Calculated properties

Cd3ZnTe4 (space group No. 121); r²SCAN+rVV10; first-order pressure coefficient of the electronic gap: 79.1 meV/GPa; computed V(dE_g/dV): -3.56 eV; computed direct-gap volume deformation potential a_V: -3.56 eV; hydrostatic bulk modulus: 44.9 GPa
Mg2GaNbN4 (space group No. 31); DFT-r2SCAN; first-order pressure coefficient of the electronic gap: 18.4 meV/GPa; computed V(dE_g/dV): -2.67 eV; computed direct-gap volume deformation potential a_V: -2.62 eV; hydrostatic bulk modulus: 145 GPa